Computed values

tetragonal PtCu2Ag (I-4m2) by r²SCAN → phonon contribution to the basal-plane electrical resistivity at room temperature 3.433 uOhm cm, ρ_c (phonon-limited, 300 K) 3.556 uOhm cm, dimensionless electron–phonon coupling λ_el-ph 0.140, electron mean free path (EMFP) at room temperature 29.15 nm
Ta4CoSi (I422), +1.6% uniaxial strain along [110], other dimensions held by HSE → average DOS within approximately ±0.2 eV of the Fermi level 0.728 states/eV per atom, E(ε) − E(0) 5.040 meV atom⁻¹, axial stress under uniaxial loading (tensile positive) 6.198 GPa
monoclinic ZrHf3Y4Sb4 (C2/m) by PET-OMat-S (machine-learned potential) (remark: without LO-TO splitting) → highest optical phonon frequency at Γ 196 cm^-1
hexagonal Ge5C (P-6m2), constrained to the Si5C lattice by r²SCAN → lowest optical-branch frequency at the BZ center (negative for an imaginary mode) 27.59 cm^-1
SrIn2Ag3 (P6/mmm) by HSE → calculated band gap 0.00 eV
CaCu3Ge (P4mm) by PET-OMat-S (machine-learned potential) → isotropic shear modulus μ (Hill approximation) 29.50 GPa, Young's modulus (Voigt–Reuss–Hill average) 78.24 GPa, second-order elastic constant C11 122.8 GPa, second-order elastic constant C12 23.36 GPa, second-order elastic constant C13 69.02 GPa, second-order elastic constant C33 124.9 GPa
cubic TiW3 (Pm-3n) by r²SCAN → density 15.40 g/cm^3, average nearest-neighbor distance ⟨d_NN⟩ 2.602 angstrom, cell parameter a 5.056 angstrom, mean distance d_avg of the 12 nearest atoms from the Ti site 2.826 angstrom
WPt3 (Pmmm) by SG4 → average DOS within approximately ±0.2 eV of the Fermi level 0.631 states/eV per atom, average Fermi velocity 5.762 10⁵ m/s